Calculated properties

According to HSE, the point defect N_Se in cristobalite-like GeSe2 (space group No. 122) has a nearest-neighbour N–Ge distance, charge state +1 of 1.87 Å, a N displacement from the ideal lattice site, charge state +1 of 1.01 Å, a nearest-neighbour N–Ge distance, charge state 0 of 1.85 Å, a N displacement from the ideal lattice site, charge state 0 of 0.68 Å, a nearest-neighbour N–Ge distance, charge state -1 of 1.78 Å and a N displacement from the ideal lattice site, charge state -1 of 0.48 Å.
According to HSE06 on r²SCAN geometries, a Zn atom (bonded to 4 O and 1 H; to 4 O without the defect; 2.10 Å from the defect) at interstitial H (charge -1; as H on metal; nearest metals Zn at 1.7 Å, In at 2.0 Å, Zn at 2.1 Å, Ga at 2.7 Å and Ga at 3.4 Å) in a-InGaZnO4 obtained at a quenching rate of 270 K ps⁻¹ (remark: such values missed their lab check; a learned potential made the glass; usually not the lowest form at this charge) has a ⁶⁷Zn NMR quadrupolar coupling parameter C_Q of -24.3 MHz.
According to r²SCAN+rVV10//rev-vdW-DF2, AlBr3 on W(110) (remark: the same calculation in rev-vdW-DF2 missed its lab check on binding energies; a pose with a barely broken bond is lower; some starts fell apart, so it may be short-lived) has a ΔG of adsorption at 200 °C and a pressure of 10 Pa, harmonic adsorbate model of -1.85 eV, a ΔG of adsorption at 300 °C and a pressure of 10 Pa, harmonic adsorbate model of -1.60 eV and a ΔG of adsorption at 400 °C and a pressure of 10 Pa, harmonic adsorbate model of -1.35 eV.
According to ωB97M-V//ωB97X-D3(BJ), the gas-phase ion-pair formation e⁻ + BMe(NH2)2 → B(NH2)2⁺ + CH3⁻ + e⁻ (remark: not checked against measurements) has a thermochemical threshold at 0 K of 10.15 eV.
According to RPBE//rev-vdW-DF2, N(CH3)2(a) + HCOOH(a) → HN(CH3)2(a) + HCOO(a) on a Mo(110) surface (remark: not checked against measurements) has a reaction energy with each species adsorbed separately of -0.59 eV.
According to RPBE on rescaled rev-vdW-DF2 geometries, Ta-doped Rh(110) (one substitutional Ta in the topmost layer) (remark: the same calculation in rev-vdW-DF2 missed its lab check on pure metals) has a ΔE_sub (Ta from Ta(s), Rh to Rh(s)) of -1.57 eV and a segregation energy relative to the equivalent site 5.2 Å below the surface (negative if this site is favored) of 0.53 eV.
At the ωB97X-D3(BJ) level, gaseous WCp⁺ (quintet, cation of: (cyclopentadienyl)tungsten) (remark: a ground state's spin is unsure; the ion may have a lower form) shows a W partial atomic charge (Hirshfeld) of 0.61 e, a q_Hirshfeld(Cp) of 0.39 e, a Hirshfeld spin density on W of 3.66 and a total Hirshfeld spin population of the C5H5 fragment of 0.33.
According to r²SCAN-D4//ωB97X-D3(BJ), the separation of gas-phase S(OH) into neutral S and OH fragments (remark: not checked against measurements) has an energy required to break the bond at T = 0 K of 3.31 eV.
According to HSE06 (partly with r²SCAN force constants) + T-matrix and Boltzmann transport, a vacancy on P's site in B3 AlP ([defect] = 1×10²⁰ cm⁻³, q = +1, ignoring scattering from mobile carriers) (remark: the same calculation in r2SCAN missed its lab check on dopants that give free carriers; the defect's scattering is probably a little low; a lower structure may have been missed; this charge state may not be the stable one; rough, as an atom is too loosely held to be harmonic) has an average inverse phonon lifetime due to defects at 1 THz of 2.2 ns⁻¹, an average inverse phonon lifetime due to defects at 1.5 THz of 67 ns⁻¹, an average inverse phonon lifetime due to defects at 2 THz of 300 ns⁻¹, an average inverse phonon lifetime due to defects at 3 THz of 42 ns⁻¹, an average inverse phonon lifetime due to defects at 4 THz of 85 ns⁻¹ and an average inverse phonon lifetime due to defects at 6 THz of 130 ns⁻¹.
According to r²SCAN-D4//ωB97X-D3(BJ), the gas-phase dissociative ionization e⁻ + AgCp → Ag + Cp⁺ + 2 e⁻ (remark: not checked against measurements) has a thermochemical threshold at 0 K of 9.66 eV.
According to RPBE, SiC (space group P63mc) (4H polytype, in biaxial tension in (11-20), equal strains in the plane, free along its normal) has a mean in-plane Cauchy stress at a biaxial strain of 0.8% of 4.08 GPa, a mean in-plane Cauchy stress at a biaxial strain of 2% of 9.83 GPa, a mean in-plane Cauchy stress at a biaxial strain of 4% of 18.4 GPa, a mean in-plane Cauchy stress at a biaxial strain of 6% of 25.5 GPa, a mean in-plane Cauchy stress at a biaxial strain of 8% of 31.2 GPa and a mean in-plane Cauchy stress at a biaxial strain of 10% of 35.5 GPa.
At the rev-vdW-DF2 level, Ru(cyclo[C(CH2CH3)CCHCHCH])(dmpd) adsorbed on Ru(10-15) (dmpd: 2,4-dimethylpentadienyl) (remark: this method missed its lab check) shows an E_f [reference phases: Ru(s), CH4(g), H2(g)] of 9.04 eV.
At the r²SCAN with HSE06 band edges level, the point defect F_i in rutile GeO2 (space group No. 136) (remark: a lower state may be missing; the host's gap may be too narrow; the carriers probably lie mostly on the host's atoms) shows a (+/−) charge transition level above the VBM of 2.28 eV and a (+/−) charge transition level below the CBM of 1.48 eV.
According to ωB97M-V//ωB97X-D3(BJ), the gas-phase DI process e⁻ + Co(SiH3)(CO)2 → 2e⁻ + Co(CO)2⁺ + SiH3 (remark: not checked against measurements; a ground state's spin is unsure) has a thermochemical threshold at 0 K of 8.64 eV.
At the r²SCAN+rVV10 on rev-vdW-DF2 geometries level, single Sc atom on suspended single-layer 1H-NbS2 with one V_S in the top face (remark: not checked against measurements; noisy, as this method makes the sheet falsely magnetic) shows a penetration barrier from above, relative to the landing site of 2.62 eV and a penetration barrier from below, relative to the landing site of 2.61 eV.
According to r²SCAN + spin-orbit coupling + Boltzmann transport with a constant mean free path, epsilon-InNi (space group No. 191) (r2SCAN-relaxed structure) (remark: not checked against measurements) has an orbital contribution to the transverse MR ratio (3-axis avg., B·λ = 100 T·nm) of 0.76 %, an orbital contribution to the transverse MR ratio (3-axis avg., B·λ = 1000 T·nm) of 20 %, a three-axis-averaged longitudinal orbital magnetoresistance at Bλ = 100 T·nm of 0.40 % and a three-axis-averaged longitudinal orbital magnetoresistance at Bλ = 1000 T·nm of 10 %.
At the r²SCAN-D4/SMD//B3LYP-D4 level, aqueous peracetic acid oxidation of the Ge-Si bond in a Ge(OSiH3)2(SiH3)-SiH3 cluster representing SiGe with a native oxide layer (microsolvated by 3 additional waters, etchant at 1 mol L⁻¹, alternative to the lowest-energy path found, oxidation in a single step) (remark: this method missed its lab check; ωB97M-V's barriers for Ge and SiGe are far above those from measured etch rates) shows a ΔG‡ at 25 °C (maximum rise in G from the reactants or any prior minimum) of 50.5 kJ mol⁻¹.
At the ωB97X-D3(BJ) level, gaseous ZrH2⁻ (doublet, anion of: zirconium dihydride) shows a ZPE of 0.198 eV.
At the ωB97M-V//ωB97X-D3(BJ) level, gaseous InHMe2 (name: hydridodimethylindium) (remark: not checked against measurements) shows a vertical IP of 9.36 eV, an adiabatic IE of 8.38 eV, an AEA of 0.28 eV and a vertical detachment energy of the anion of 0.97 eV.
According to harmonic transition-state theory on optB88-vdW//rev-vdW-DF2, the elementary step Al(C2H5)2* + CoCl2* → Al(C2H5)2Cl* + CoCl* on Al/Co-terminated CoAl(110) (remark: the same calculation in rev-vdW-DF2 missed its lab check on barriers; the saddle has no imaginary mode on a rigid slab; close to its periodic image, so may depend on the cell's size; the saddle is only one stage's, and another may be higher; the barrier may be too low, as DFT didn't follow the whole path; DFT didn't follow the whole path) has a 200 °C forward rate constant per site at unit coverages, log10(k/s⁻¹) of 9.2, a 300 °C forward rate constant per site at unit coverages, log10(k/s⁻¹) of 9.9 and a 400 °C forward rate constant per site at unit coverages, log10(k/s⁻¹) of 10.4.
At the r²SCAN-D4//ωB97X-D3(BJ) level, CF3CH2CH3(g) dissociating to CF3(g) and C2H5(g) (parent molecule: 1,1,1-trifluoropropane) (remark: not checked against measurements) shows an energy required to break the bond at T = 0 K of 3.93 eV.
At the r²SCAN+rVV10 + spin-orbit coupling level, a vacancy of Se beside a vacancy of Se in free-standing monolayer PdSe2 (pentagonal) (remark: such values missed their lab check) shows a (+/0) charge transition level above the VBM of 0.06 eV, a (+/0) charge transition level below the CBM of 1.54 eV, a (+1/0) charge transition level relative to the vacuum level of -5.54 eV, a (0/−) charge transition level above the VBM of 1.31 eV, a (0/−) charge transition level below the CBM of 0.29 eV and a (0/-1) charge transition level relative to the vacuum level of -4.29 eV.
According to r²SCAN-D4//ωB97X-D3(BJ), the gas-phase dissociative electron attachment e⁻ + AlHEt → AlEt + H⁻ (remark: not checked against measurements) has a thermochemical threshold at 0 K of 1.57 eV.
At the GGA-PBEsol level, Co (space group No. 194) (stretched along [2-1-10] with all other stress components relaxed to a constant 2 GPa hydrostatic tension, stress and strain in excess of their hydrostatic values) shows an enthalpy change ΔH at a tensile strain of 1% of 1.0 meV/atom, an enthalpy change ΔH at a tensile strain of 2.5% of 5.7 meV/atom, an enthalpy change ΔH at a tensile strain of 5% of 19.8 meV/atom, an enthalpy change ΔH at a tensile strain of 6.2% of 28.9 meV/atom, an enthalpy change ΔH at a tensile strain of 7.5% of 38.7 meV/atom and an enthalpy change ΔH at a tensile strain of 8.4% of 45.5 meV/atom.
According to ωB97M-V//ωB97X-D3(BJ), gaseous MoCpCl2⁻ (triplet, anion of: dichloro(cyclopentadienyl)molybdenum) has an electronic energy of the S = 2 state relative to the S = 1 state of 0.28 eV.
At the rev-vdW-DF2 level, Cl_Si in MoSi2(112) (tetragonal phase, Si termination, depth 2.5 Å) (remark: this method missed its lab check on pure metals; metastable, as a structure with a displaced host atom lies lower) shows an energy to replace one silicon atom with chlorine, referred to gaseous HCl less half a molecule of H2 and to solid silicon of 3.30 eV and a segregation energy relative to the equivalent site 4.4 Å below the surface (negative if this site is favored) of -0.22 eV.
According to ωB97M-V//ωB97X-D3(BJ), gaseous SiF2ClI (name: chlorodifluoroiodosilane) has an I 5p character of the orbital vacated on vertical ionization of 91 %, a Cl 3p character of the orbital vacated on vertical ionization of 6 % and a hole-orbital RMS radius (vertical ionisation) of 1.7 Å.
According to TASK on r²SCAN geometries, gallium-doped 4H-SiC (P6_3mc) containing 1.3×10²¹ cm⁻³ of substitutional Ga_Si (2.78% of that sublattice) (periodically repeated neutral dopants, h site coordinated by 4 C, r2SCAN lattice constants of the pristine host, site symmetry 3m, no SOC) (remark: the same calculation in HSE06 missed its lab check; another form is close in energy, and other methods may prefer it) has a conductivity effective mass along c for the undoped host with rigid bands at the same hole concentration of 0.923 m₀ and an optical mass for E ⊥ c in the rigid-band model of the undoped crystal at matched hole density of 1.07 m₀.
At the r²SCAN level, a Zn atom (bonded to 4 O; 3.13 Å from the defect) at interstitial H (charge -1; as H on metal; nearest metals Zn at 1.7 Å, In at 2.0 Å, In at 2.8 Å, In at 3.0 Å and Zn at 3.1 Å) in amorphous oxide with a metal composition of In:Ga:Zn = 5:1:6 (remark: such values missed their lab check; a learned potential made the glass; usually not the lowest form at this charge) shows a ⁶⁷Zn NMR quadrupolar coupling parameter C_Q of 18.0 MHz and an asymmetry parameter η of the electric field gradient tensor of 0.85.
At the r²SCAN+rVV10//rev-vdW-DF2 level, the elementary step SiH3Cl* + * → SiH3* + Cl* on TaSi2(10-12) with Si termination (remark: the same calculation in rev-vdW-DF2 missed its lab check; it probably has a faster way to split) shows a reaction barrier measured from the adsorbed reactant of 0.27 eV and a transition-state energy relative to the gas-phase reactant of -0.76 eV.
According to PBE0-D3(BJ), the gas-phase reaction GeMe2Cl2 → GeMeCl2 + Me has a bond strength as the dissociation enthalpy at T = 298 K of 322.1 kJ mol⁻¹ and an entropy change of the reaction at 298 K and 1 bar of 168 J/(mol K).
At the B3LYP-D4/C-PCM with no outer waters level, aqueous [InF2(OH)(H2O)3] (octahedral, singlet) shows a largest harmonic vibrational wave number ν̃ of 3819 cm-1.